Simulation summary

amorphous InGaZnO4 of low density (4.75 g/cm³), In atom (bonded to 4 O and 1 H; to 5 O without the defect; 1.91 Å from the defect) at an O vacancy holding one H (charge -1; as H on metal; the missing O was bonded to 2 In and 1 Ga; nearest metals Ga at 1.7 Å, In at 1.9 Å, Ga at 3.3 Å, Zn at 3.6 Å and In at 3.7 Å) by DFT (r2SCAN) (remark: such values missed their lab check, which had only other elements; a learned potential made the glass; it may ionize in a larger cell; metals trap two of the electrons, and in HSE06 such forms are almost never as stable as charge +1) => quadrupole coupling C_Q of ¹¹⁵In -76 MHz, field-gradient asymmetry η 0.85
amorphous In-Ga-Zn-O (In:Ga:Zn = 2:1:1), In atom (bonded to 5 O; 2.63 Å from the defect) at interstitial H (charge -1; as H on metal; nearest metals Zn at 1.6 Å, Zn at 1.7 Å, In at 2.6 Å, Ga at 2.9 Å and Zn at 3.2 Å) by LAK on r2SCAN geometries (remark: such values missed their lab check, which had only other elements; a learned potential made the glass; usually not the lowest form at this charge; includes a lasting rearrangement of the glass) => quadrupole coupling C_Q of ¹¹⁵In 331 MHz
amorphous In-Ga-Zn-O (In:Ga:Zn = 3:1:2), In atom (bonded to 5 O and 1 H; to 6 O without the defect; 1.99 Å from the defect) at an O vacancy holding one H (charge +1; as H on metal; the missing O was bonded to 2 In, 1 Ga and 1 Zn; nearest metals In at 2.0 Å, In at 2.2 Å, Ga at 2.3 Å, Zn at 2.9 Å and Ga at 3.3 Å) by HSE06 on r2SCAN geometries (remark: such values missed their lab check, which had only other elements; a learned potential made the glass; the sign means little, as η is near 1) => quadrupole coupling C_Q of ¹¹⁵In 149 MHz
amorphous In-Ga oxide (In:Ga = 3:1), In atom (bonded to 6 O at 2.09 to 2.39 Å) (the higher in coupling of 2 such), defect-free, quenched sample 2 by HSE06 on r2SCAN geometries (remark: such values missed their lab check, which had only other elements; a learned potential made the glass) => quadrupole coupling C_Q of ¹¹⁵In 174 MHz